## SrCa2NAs (space group P4/mmm)
GAM results
lowest ω_opt(Γ) (< 0 if imaginary): 56.72 cm^-1

## CdZnGaAl2 (space group I4mm)
PET-OMAD-S (machine-learned potential) results
volume per atom: 18.5 Å3/atom

## Mg2GeSiN4 (space group I-4)
PET-OMat-S (machine-learned potential) results
lowest ω_opt(Γ) (< 0 if imaginary): 258.4 cm^-1

## RbIrS2 (space group R-3m)
r2SCAN+D3(BJ)-ATM results
volume per atom: 20.8 Å3/atom

## W3Ta2C5 (space group P-6m2), on the lattice of W3Mo2C5
DFT-PBEsol results
electron-phonon resistivity at 300 K: 23.1 micro-ohm cm

## CdI2-type SiS2 (space group P-3m1), +3% biaxial strain in the (0001) plane
HSE06+D3 results
computed energy gap: 2.17 eV

## MnCo3 (space group Pm-3m)
OFR2 results
remark: doubtful
volume per atom: 10.7 Å3/atom

## Rh3PdGa2 (space group P2/m)
DFT-r2SCAN results
formation energy per atom: -0.47 eV atom⁻¹

## RhPd5 (space group P4/mmm), -2% biaxial strain in the (100) plane
DFT-PBEsol results
lowest ω_opt(Γ) (< 0 if imaginary): 78.90 cm^-1

## RbSnAs (space group R3m)
DFT-r2SCAN results
formation energy per atom: -0.47 eV atom⁻¹

## Ti4Si2CN (space group P-3m1)
HISS results
volume per atom: 12.2 Å3/atom

## Ga3NSb2 (space group I-4m2), on the lattice of In3NSb2
DFT-HSE06 results
average DOS within approximately ±0.2 eV of the Fermi level: 0.151 states/eV per atom

## TiNb5 (space group Cmmm)
r2SCAN+SOC results
average DOS within approximately ±0.2 eV of the Fermi level: 1.464 states/eV per atom

## Ca6Se3S2 (space group C2/m)
DFT-HSE06 results
theoretical density: 3.041 g/cm3
mean nearest-neighbour distance: 2.875 Å
unit-cell parameter a: 7.108 Å
b-axis length: 12.37 Å
lattice constant c: 7.120 Å
conventional unit cell angle β: 109.1 °

## BaCa2F6 (space group Immm)
DFT-PBEsol results
θD from the mean sound velocity: 368.9 K

## ZrTiPtS6 (space group P3m1)
DFT-PBEsol results
remark: doubtful: it includes the strain energy of another functional's geometry
formation energy per atom: -1.16 eV atom⁻¹

## ordered Cu4Sn0.5Si0.5 (space group P4/m)
DFT-HSE06 results
computed energy gap: 0.00 eV

## Be4CdTe5 (space group I-4m2), +1.6% uniaxial strain along [001]
DFT (LDA) results
volume per atom: 23.8 Å3/atom

## Ba2TaSnO6 (space group P4/mmm), -0.75% uniaxial strain along [110]
DFT-r2SCAN results
lowest ω_opt(Γ) (< 0 if imaginary): 70.49 cm^-1

## Cu2CdSiSe4 (space group I-42m)
DFT (LDA) results
hole effective mass (harmonic mean over directions): 0.150 m₀
G_VRH: 27.76 GPa
Hill Young's modulus EH: 74.15 GPa
second-order elastic constant C11: 99.92 GPa
second-order elastic constant C12: 66.08 GPa

## Y10PN (space group P2/m), +1% biaxial strain in the (001) plane
DFT-PBEsol results
remark: without LO-TO splitting
ω_max(Γ): 388 cm^-1

## ZrPt2Ge3 (space group Pm)
DFT-HSE06 results
formation energy per atom: -0.45 eV atom⁻¹

## Ir5Al4Ge (space group P4/mmm), -2% uniaxial strain along [110]
MACE-MPA-0 (machine-learned potential) results
remark: without LO-TO splitting
ω_max(Γ): 398 cm^-1

## Ba3MoO6 (space group C2/m)
DFT (LDA) results
remark: doubtful: it includes the strain energy of another functional's geometry
formation energy per atom: -2.87 eV atom⁻¹

## V2Si (space group I4/mcm)
optPBE-vdW results
lowest ω_opt(Γ) (< 0 if imaginary): 133.8 cm^-1

## OsOI2 (space group Immm)
vdW-DF3-opt2 results
average DOS within approximately ±0.2 eV of the Fermi level: 0.382 states/eV per atom
Fermi velocity averaged over the Fermi surface: 5.801 10⁵ m/s

## Ba2MgCdAu4Zn2 (space group C222)
optPBE-vdW results
average DOS within approximately ±0.4 eV of the Fermi level: 0.453 states/eV per atom
mixing energy relative to BaMgAu2Zn and BaCdAu2Zn in the I-4m2 structure: -4.005 meV/atom

## ScRhSi (space group P-62m)
DFT-PBEsol results
B0: 166 GPa

## AgZnVO4 (space group I-4)
DFT-r2SCAN results
one-third of the trace of the high-frequency dielectric tensor: 3.901
long-wavelength index of refraction (isotropic average): 1.975
ne − no: 0.095

## BiInO3 (space group R-3)
r2SCAN+D3(BJ) results
remark: doubtful: it includes the strain energy of another functional's geometry
formation energy per atom: -1.53 eV atom⁻¹

## BaZn4La (space group F-43m)
LAK results
formation energy per atom: -0.19 eV atom⁻¹

## Li2BaSrSb2 (space group P-4m2)
DFT-PBEsol results
hole effective mass (harmonic mean over directions): 1.011 m₀